| compound | space group | theory | result |
|---|---|---|---|
| CaPdPtAl2 | P4/nmm, tetragonal | DFT-r2SCAN | interband ε2 (3 eV) 5.2; interband ε2 (5 eV) 5.6 |
| Ti2AuC | Cmcm, orthorhombic | DFT-r2SCAN | interband ε2 (3 eV) 13; interband ε2 (5 eV) 12 |
| Ba3Pd3In8 | Immm, orthorhombic | DFT-r2SCAN | interband ε2 (0.5 eV) 41; interband ε2 (0.75 eV) 32; interband ε2 (1 eV) 37; interband ε2 (1.25 eV) 35; interband ε2 (1.5 eV) 26; interband ε2 (2 eV) 20 |
| Zr2RhGa8 | P4/mmm, tetragonal | DFT-r2SCAN | interband ε2 (3 eV) 18; interband ε2 (5 eV) 11 |
| V6PdAl | Pm-3, cubic | DFT-r2SCAN | interband ε2 (3 eV) 18; interband ε2 (5 eV) 9.3 |
| SrYAl | Cmcm, orthorhombic | DFT-r2SCAN | interband ε2 (3 eV) 5.8; interband ε2 (5 eV) 4.4 |
| AuBi | Fm-3m, cubic | r²SCAN+rVV10 | interband ε2 (3 eV) 6.8; interband ε2 (5 eV) 3.4 |
| ThIr3B2 | P6/mmm | DFT-r2SCAN | interband ε2 (0.5 eV) 47; interband ε2 (0.75 eV) 31; interband ε2 (1 eV) 19; interband ε2 (1.25 eV) 16; interband ε2 (1.5 eV) 18; interband ε2 (2 eV) 15 |
| Y4PTe2Se | P2/m, monoclinic | r²SCAN+rVV10 | interband ε2 (3 eV) 4.4; interband ε2 (5 eV) 9.3 |
| TiTaMnCo | P4mm, tetragonal | DFT-r2SCAN | interband ε2 (3 eV) 29; interband ε2 (5 eV) 15 |
| Y3PdAl5 | P-62m, hexagonal | DFT-r2SCAN | interband ε2 (0.5 eV) 36; interband ε2 (0.75 eV) 26; interband ε2 (1 eV) 23; interband ε2 (1.25 eV) 23; interband ε2 (1.5 eV) 26; interband ε2 (2 eV) 22 |
| ZrIr2Si2 | I4/mmm, tetragonal | DFT-r2SCAN | interband ε2 (0.5 eV) 24; interband ε2 (0.75 eV) 25; interband ε2 (1 eV) 23; interband ε2 (1.25 eV) 26; interband ε2 (1.5 eV) 23; interband ε2 (2 eV) 16 |
| YPt2GeSi | P4/nmm, tetragonal | DFT-r2SCAN | interband ε2 (3 eV) 9.5; interband ε2 (5 eV) 8.5 |
| CaAuBi | F-43m, cubic | r²SCAN+rVV10 | interband ε2 (3 eV) 18; interband ε2 (5 eV) 6.4 |
| NiCu4 | R-3m | DFT-r2SCAN | interband ε2 (3 eV) 8.4; interband ε2 (5 eV) 5.8 |
| Ta2PdPt6 | C2/m, monoclinic | DFT-r2SCAN | interband ε2 (3 eV) 24; interband ε2 (5 eV) 9.9 |
| BaMg4Si3 | P4/mmm | DFT-r2SCAN | interband ε2 (0.5 eV) 2.4; interband ε2 (0.75 eV) 1.6; interband ε2 (1 eV) 2.0; interband ε2 (1.25 eV) 5.9; interband ε2 (1.5 eV) 9.3; interband ε2 (2 eV) 17 |
| Ca2Mg3Ir2 | C2/m, monoclinic | DFT-r2SCAN | interband ε2 (3 eV) 9.3; interband ε2 (5 eV) 4.0 |
| Sc4Pd2CuGa | R-3m | DFT-r2SCAN | interband ε2 (0.5 eV) 99; interband ε2 (0.75 eV) 37; interband ε2 (1 eV) 15; interband ε2 (1.25 eV) 8.4; interband ε2 (1.5 eV) 7.0; interband ε2 (2 eV) 7.5 |
| ScMgPtGa | F-43m, cubic | DFT-r2SCAN | interband ε2 (3 eV) 13; interband ε2 (5 eV) 8.5 |
| Nb2RuPd6 | C2/m, monoclinic | DFT-r2SCAN | interband ε2 (3 eV) 23; interband ε2 (5 eV) 7.9 |
| Nb2NiTe6 | C2/m, monoclinic | r²SCAN+rVV10 | interband ε2 (0.5 eV) 7.7; interband ε2 (0.75 eV) 9.1; interband ε2 (1 eV) 17; interband ε2 (1.25 eV) 18; interband ε2 (1.5 eV) 13; interband ε2 (2 eV) 13 |
| V3Ni | Pm-3n, cubic | DFT-r2SCAN | interband ε2 (0.5 eV) 127; interband ε2 (0.75 eV) 82; interband ε2 (1 eV) 64; interband ε2 (1.25 eV) 57; interband ε2 (1.5 eV) 54; interband ε2 (2 eV) 38 |
| Ni6Si2P | P-62m, hexagonal | DFT-r2SCAN | interband ε2 (0.5 eV) 8.0; interband ε2 (0.75 eV) 14; interband ε2 (1 eV) 22; interband ε2 (1.25 eV) 30; interband ε2 (1.5 eV) 37; interband ε2 (2 eV) 24 |
| La2Pt4InSi3 | P-4m2, tetragonal | DFT-r2SCAN | interband ε2 (0.5 eV) 71; interband ε2 (0.75 eV) 52; interband ε2 (1 eV) 27; interband ε2 (1.25 eV) 18; interband ε2 (1.5 eV) 15; interband ε2 (2 eV) 11 |
| Ti5Ru6Ga | Immm | DFT-r2SCAN | interband ε2 (3 eV) 29; interband ε2 (5 eV) 13 |
| La2Sc4Si3O2 | I4/mmm | DFT-r2SCAN | interband ε2 (3 eV) 11; interband ε2 (5 eV) 6.4 |
| TbPdGa | Pnma, orthorhombic | DFT-r2SCAN | interband ε2 (0.5 eV) 78; interband ε2 (0.75 eV) 62; interband ε2 (1 eV) 41; interband ε2 (1.25 eV) 31; interband ε2 (1.5 eV) 20; interband ε2 (2 eV) 13 |
| ordered SrIn2.5Al1.5 | P-4m2, tetragonal | DFT-r2SCAN | interband ε2 (0.5 eV) 40; interband ε2 (0.75 eV) 23; interband ε2 (1 eV) 16; interband ε2 (1.25 eV) 26; interband ε2 (1.5 eV) 35; interband ε2 (2 eV) 27 |
| Ba2AgGa | P2_1/m, monoclinic | DFT-r2SCAN | interband ε2 (0.5 eV) 52; interband ε2 (0.75 eV) 43; interband ε2 (1 eV) 22; interband ε2 (1.25 eV) 21; interband ε2 (1.5 eV) 19; interband ε2 (2 eV) 13 |
| CaMgIn5 | P4/mmm, tetragonal | DFT-r2SCAN | interband ε2 (3 eV) 7.6; interband ε2 (5 eV) 3.3 |
| NiCu3Au2 | Cmmm, orthorhombic | DFT-r2SCAN | interband ε2 (0.5 eV) 30; interband ε2 (0.75 eV) 51; interband ε2 (1 eV) 45; interband ε2 (1.25 eV) 36; interband ε2 (1.5 eV) 23; interband ε2 (2 eV) 15 |